Compound & Case & Functional & Remark & Length of the new P-O bond in the product [Å] \\
\hline
a-Si$_2$N$_2$O (NH$_2$: 1.7 nm⁻², OH: 3.4 nm⁻², NH: 3.4 nm⁻²) & reaction O-H* + PCl3 → O-PCl2* + HCl, 1.18 nm² cell & r2SCAN+rVV10 & its edge-sharing tetrahedra may be unusually reactive; one patch of a glass that a learned potential made; the slab has a lower form & 1.58 \\